Calculated properties

Cd<sub>2</sub>CuGeO<sub>4</sub> (Cm, monoclinic) | PBE | mean radius of the first coordination shell around the cadmium site: 2.521 Å
Cd<sub>6</sub>TeS<sub>2</sub>Se<sub>3</sub> (Cm, monoclinic) | PBE | mean radius of the first coordination shell around the cadmium site: 2.866 Å